Simulation summary

When Zr7ReO16 (P1) is calculated with r²SCAN, the shear modulus is 87 GPa and the Young's modulus is 219 GPa.

When monoclinic CaTeO₄ (P2/c, #13) is calculated with HSE, the calculated band gap is 3.89 eV.